Compound  Space group  Theory  Result
SnAg$_{3}$  P6$_{3}$/mmc, #194  r2SCAN+rVV10  magnetic moment per atom 0.0 μB per atom
ZrV(BO3)2  R-3  HSE06 hybrid DFT  theoretical band-gap energy 2.5 eV